triclinic NF3 (P-1, #2), (01-2)-oriented surface by r²SCAN+rVV10 -> surface energy 0.09 J/m2
rhombohedral LiAgTiO3 (R3c, #161) by DFT-HSE06 (remark: without LO-TO splitting) -> top optical phonon 805 cm-1
tetragonal HfTi3Ir4GeSb3 (P-4m2, #115) by DFT-r2SCAN -> bulk modulus 170 GPa
tetragonal KNaCaCuO2 (I-4m2, #119) by r²SCAN, from the optical spectrum -> plasma energy of the free electrons 2.57 eV
trigonal Li5BaYCdBiSb3 (P3m1, #156) by DFT-r2SCAN -> density 5.28 g/cm³, energy above competing phases 26 meV/atom, cohesive energy 2.94 eV/atom
orthorhombic Ti2Sn3O10 (Cmm2, #35) by DFT-HSE06 -> calculated band gap 3.65 eV
orthorhombic Cs2PdTe (Cmcm, #63) by DFT-HSE06 -> energy of formation -0.84 eV/atom
tetragonal As4S4 (I-42m, #121), temperature: 600, bands: hse06, doping: 21 by Boltzmann transport at a constant relaxation time (r²SCAN's bands fitted to HSE06's, with spin-orbit coupling) -> Seebeck coefficient with 10²¹ electrons per cm³ at 600 K from the bands alone -103 μV/K, conductivity mass with 10²¹ electrons per cm³ at 600 K 1.52 mₑ, complexity factor with 10²¹ electrons per cm³ at 600 K 1.4, peak power factor with electrons at 600 K for 10 fs 19.7 μW/(cm K²), peak power factor with electrons at 600 K for 10 fs along the best axis 43.6 μW/(cm K²), ratio of the best axis's peak power factor with electrons at 600 K to the worst axis's at that doping 4.1